Crystal  Space group  Functional  Result
Hf₂Nb₃P₂  C2/m, No. 12  r²SCAN  E_form -0.87 eV per atom
Ca₂O₆PtSn  P2₁/c, No. 14  r²SCAN  volume 12.0 Å³ per atom
NbRuV₂  Fm3̄m, No. 225  r²SCAN  absorptive part of the interband relative permittivity at 0.5 eV 75; absorptive part of the interband relative permittivity at 0.75 eV 77; absorptive part of the interband relative permittivity at 1 eV 84; absorptive part of the interband relative permittivity at 1.25 eV 58; absorptive part of the interband relative permittivity at 1.5 eV 38; absorptive part of the interband relative permittivity at 2 eV 37
PdRu₂Ta  P4/mmm, No. 123  r²SCAN  occupation n_5d per Ta atom 3.8; occupied Ta 5d band center relative to the Fermi level -2.99 eV; occupation n_4d per Ru atom 7.3; occupied Ru 4d band center relative to the Fermi level -2.54 eV; occupation n_4d per Pd atom 9.0; occupied Pd 4d band center relative to the Fermi level -4.00 eV
ScMgPt4Ga2  P4/mmm  r²SCAN  product of resistivity and electron mean free path along the least favourable axis 77.3 ×10⁻¹⁶ Ω m²
C₁₇H₂₀AlNS  P1̄, No. 2  r2SCAN+rVV10 shifted to the HSE06 gap  direct absorption edge (α = 1 μm⁻¹) 3.56 eV; calculated excess of the optical onset over the energy gap 0.03 eV; direct absorption edge (α = 10 μm⁻¹) 3.59 eV; coefficient of direct absorption for 589 nm light 0.00 per μm; ideal PCE at 0.5 μm absorber thickness (direct transitions only) 1.0 %
HfMgPtRh  F4̄3m, No. 216  r²SCAN  wavelength of the reflectance dip 520 nm; R at the reflectance dip 33 %
GeNa₂S₅Zr  Cmc2₁, No. 36  r²SCAN  average QTAIM atomic volume of Na 9.9 Å^3; average QTAIM atomic volume of Zr 12.9 Å^3; average QTAIM atomic volume of Ge 13.2 Å^3; average QTAIM atomic volume of S 31.6 Å^3
Cl₄CsInTl₂  P2/m, No. 10  r2SCAN+rVV10  b-axis hole mass mh,b 0.49 m0; hole eff. mass (14° from [101̄]) 0.50 m0; hole eff. mass (14° from [101]) 0.54 m0
Cs2PuCl4F2  C2/m  r2SCAN+rVV10 shifted to the HSE06 gap  refractive index at 589 nm at 48° to the c axis 1.65; 589 nm refractive index along an indicatrix axis inclined at 38° to a 1.71; refractive index nb at 589 nm 1.74
Eu2MgTaO6  P21/c  r²SCAN  Ta–O nearest-neighbor distance 1.99 angstrom; Mg–O nearest-neighbor distance 2.07 angstrom; Eu–O nearest-neighbor distance 2.38 angstrom
sodalite-type Mg₄N₁₂P₆S  -  r²SCAN  B/G ratio 1.96; P-wave velocity VP 9.55 km s⁻¹; transverse elastic wave velocity vt 5.27 km s⁻¹; average sound speed v_avg 5.87 km s⁻¹; θ_Debye 755 K; minimum lattice thermal conductivity 2.1 W m-1 K-1